{"formula": "Ru(0001) surface reaction cyclo[CH2CH2CH2CHCH2CH2CHCH]* → 1,5-cyclooctadiene* + H*", "case": "cod: 1,5-cyclooctadiene", "xc": "harmonic transition-state theory on rev-vdW-DF2", "remark": "this method missed its lab check on barriers", "decadic logarithm of the forward rate coefficient in s⁻¹ at 200 °C": 9.0, "decadic logarithm of the forward rate coefficient in s⁻¹ at 300 °C": 9.7, "decadic logarithm of the forward rate coefficient in s⁻¹ at 400 °C": 10.3, "log10 of the reverse rate constant in s⁻¹ at 300 °C, per site at unit coverages": 5.6}
{"formula": "H-transfer step from adsorbed C2H4 to the Mo(110) surface, C2H4* → CH2CH* + H*", "xc": "harmonic transition-state theory on RPBE//rev-vdW-DF2", "decadic logarithm of the forward rate coefficient in s⁻¹ at 200 °C": 9.4, "decadic logarithm of the forward rate coefficient in s⁻¹ at 300 °C": 10.1, "decadic logarithm of the forward rate coefficient in s⁻¹ at 400 °C": 10.6, "log10 of the reverse rate constant in s⁻¹ at 300 °C, per site at unit coverages": 5.3, "common logarithm of the reaction probability per molecule striking the surface from the gas at 300 °C": 0.0}